{"formula": "CsSmS2", "sg": "No. 194", "xc": "r2SCAN+rVV10 shifted to the HSE06 gap", "remark": "4f levels left out", "photon energy at which the direct absorption coefficient reaches 1 μm⁻¹ [eV]": 3.57, "calculated absorption onset relative to the band gap [eV]": 0.52, "photon energy at which the direct absorption coefficient reaches 10 μm⁻¹ [eV]": 3.76, "direct optical absorption coefficient α at λ = 589 nm [per μm]": 0.00, "photovoltaic efficiency limit of a 0.5 μm film from direct optical transitions [%]": 0.8}
{"formula": "ZnGeTeO6", "sg": "No. 163", "xc": "r2SCAN shifted to the HSE06 gap", "photon energy at which the direct absorption coefficient reaches 1 μm⁻¹ [eV]": 4.17, "calculated absorption onset relative to the band gap [eV]": 0.22, "photon energy at which the direct absorption coefficient reaches 10 μm⁻¹ [eV]": 5.56, "direct optical absorption coefficient α at λ = 589 nm [per μm]": 0.00, "photovoltaic efficiency limit of a 0.5 μm film from direct optical transitions [%]": 0.0}
{"formula": "C2H4Cl2Pt", "sg": "No. 2", "xc": "r2SCAN+rVV10 shifted to the HSE06 gap", "photon energy at which the direct absorption coefficient reaches 1 μm⁻¹ [eV]": 3.89, "calculated absorption onset relative to the band gap [eV]": 0.23, "photon energy at which the direct absorption coefficient reaches 10 μm⁻¹ [eV]": 4.80, "direct optical absorption coefficient α at λ = 589 nm [per μm]": 0.00, "photovoltaic efficiency limit of a 0.5 μm film from direct optical transitions [%]": 0.2}
{"formula": "MnGaICl4", "sg": "C2/m", "xc": "r2SCAN+U+rVV10 shifted to the HSE06 gap", "photon energy at which the direct absorption coefficient reaches 1 μm⁻¹ [eV]": 4.08, "calculated absorption onset relative to the band gap [eV]": 0.36, "photon energy at which the direct absorption coefficient reaches 10 μm⁻¹ [eV]": 4.63, "direct optical absorption coefficient α at λ = 589 nm [per μm]": 0.00, "photovoltaic efficiency limit of a 0.5 μm film from direct optical transitions [%]": 0.0}